First-principles data

Compound & Space group & Method & Calculated band gap Eg [eV] \\
\hline
LuRbSe₂ & P6₃/mmc & HSE06 & 2.83 \\